Simulation summary

Compound	Symmetry	System	Functional	Remark	Result
Sc2BiO2	I4/mmm, No. 139	-	PBEsol	-	lowest optical phonon at the zone centre (negative if imaginary) 60.40 cm⁻¹
PSeCl	P3m1, No. 156	-	rVV10	without LO-TO splitting	highest zone-center phonon 363 cm⁻¹
ZnSnTeO6	P312, No. 149	fixed CdSnTeO6 cell	r2SCAN	-	mean distance to the nearest neighbour 2.010 Å; mean distance from the Zn site to its 6 nearest neighbours 2.295 Å
K2InH5	P4/mmm, No. 123	-	evGW@r2SCAN	-	computed band gap 3.97 eV
CdHgS2	R3m, No. 160	at 1.5 GPa	r2SCAN+D3(BJ)-ATM	-	volume 24.8 Å³ per atom
AgZn2InSe4	I-42m, No. 121	(001) plane strained biaxially by -3%	HSE06	without LO-TO splitting	highest zone-center phonon 227 cm⁻¹
CrMo3Ru2	R-3m, No. 166	-	HSE12s	-	volume 14.3 Å³ per atom
TaMoS3Te	P3m1	-	r2SCAN+D3(BJ)	-	formation energy -0.96 eV per atom
MgY2Cu	P4/mmm	-	HSE06	-	density of states within about 0.2 eV of the Fermi level 0.546 states/eV per atom; mean Fermi velocity 4.730 10⁵ m/s; shear modulus (Hill average) 29.62 GPa; Young's modulus (Hill average) 74.45 GPa; elastic constant C11 93.34 GPa; elastic constant C12 30.30 GPa
Ga4P2AsSb	P3m1	+2% uniaxial strain along [1-100], other dimensions held	PET-OMat-S (machine-learned potential)	without LO-TO splitting	highest zone-center phonon 337 cm⁻¹
Y2Mn4SnSi3	Amm2, No. 38	-	optB88-vdW	-	density of states within about 0.2 eV of the Fermi level 0.663 states/eV per atom; spin polarisation near the Fermi level -23.30 %; largest spin moment on one atom 1.901 μB
Ti2AgAl3	Cmmm, No. 65	ε_biax = +1.5% in the (010) plane, all other strains zero	EAM (force field)	doubtful: it relaxed to a cell whose proportions differ from the given one's by over 8%; without LO-TO splitting	highest zone-center phonon 257 cm⁻¹